Within hybrid DFT (HSE06), orthorhombic SrHN(001) surface in #63 (film thickness 10.8 Å) is found to have a computed minimum direct band gap of 2.334 eV.
rhombohedral Sr2YSbO6 in #148 was studied in hybrid DFT (HSE06), where its computed minimum direct band gap equals 5.973 eV.
Within DFT (r2SCAN), rhombohedral chrome carbide(0001) surface in #167 (film thickness 6.8 Å) is found to have a computed minimum direct band gap of 0.292 eV.
Within HSE12s+SOC, monoclinic K5AuCl4(100) surface in #12 (film thickness 12.9 Å) is found to have a computed minimum direct band gap of 3.445 eV.
The (0001) surface of trigonal Te in P3121 (11.9 Å film) was studied in HSEsol, where its computed minimum direct band gap equals 0.750 eV. Measurements on bulk Te (P3121) find a band gap of 0.34 eV (300 K).
Within r2SCAN+rVV10, tetragonal Cd5SSe4(100) surface in #119 (film thickness 8.5 Å) is found to have a computed minimum direct band gap of 1.791 eV.
trigonal ScInN2(11-20) surface in #156 (film thickness 5.3 Å) was studied in DFT (PBEsol), where its computed minimum direct band gap equals 0.843 eV.
Within r2SCAN+D3(BJ), the (010) surface of Sc3Ga2N5 in Immm (6.7 Å film) is found to have a computed minimum direct band gap of 1.279 eV.
A (110)-oriented film of lead hexafluorozirconate (approx. thickness 9 Å, Cl instead of the outermost F) was studied in hybrid DFT (HSE06), where its computed minimum direct band gap equals 5.546 eV.
Within DFT (PBEsol), the (001) surface of LiTiSi2O6 in C2/c (5.0 Å film) (remark: doubtful: the gap is so narrow that the bands may be crossed or inverted) is found to have a computed minimum direct band gap of 0.105 eV.
Within DFT (PBEsol), monoclinic AuInTe2 in #4 (remark: doubtful) is found to have a computed minimum direct band gap of 0.456 eV.
Within r2SCAN+D3(BJ), the (001) surface of InGaAl2O6 in C2/c (10.4 Å film) is found to have a computed minimum direct band gap of 2.312 eV.
rhombohedral Mg2SeTe(11-20) surface in #160 (film thickness 15.3 Å) was studied in HSE12, where its computed minimum direct band gap equals 3.273 eV.
CdI2-type silicon disulfide was studied in rMS-RPBEl, where its computed minimum direct band gap equals 2.390 eV.
Within DFT (PBEsol), hexagonal CaAuSb(11-20) surface in #186 (film thickness 4.6 Å) is found to have a computed minimum direct band gap of 0.397 eV.
trigonal MgCd2Se2Te in #156 was studied in DFT (PBEsol), where its computed minimum direct band gap equals 0.404 eV.